DFT results

rev-vdW-DF2 predicts that the surface reaction CHC(O)CHC_ads → CCHCO_ads + CH_ads over Mo(110) has a stretched C–C distance of the dissociating bond in the transition state of 2.04 Å, an absolute value of the transition-state imaginary frequency, frozen slab of 296 cm-1, a net adsorbate charge at the transition state from Bader analysis of -2.35 e and a ZPE correction to E_a,fwd of -0.07 eV.
rev-vdW-DF2 predicts that the reaction C2H2* → 2 CH* on Si-terminated C49-TiSi2(021) (axes a < c < b) has a stretched C–C distance of the dissociating bond in the transition state of 1.89 Å, an absolute value of the transition-state imaginary frequency, frozen slab of 453 cm-1, a net adsorbate charge at the transition state from Bader analysis of -2.46 e and a ZPE correction to E_a,fwd of -0.10 eV.